Calculated properties

| crystal | case | method | remark | shortest Ge-Se distance (Ge with 5 neighbors) [Å] | longest Ge-Se distance (Ge with 5 neighbors) [Å] |
|---|---|---|---|---|---|
| single-layer GeSe with the SnS-type structure | at +2% biaxial strain, uniform polarization reversal at fixed lattice, at the transition state | r2SCAN+rVV10 | not checked against measurements | 2.47 | 3.49 |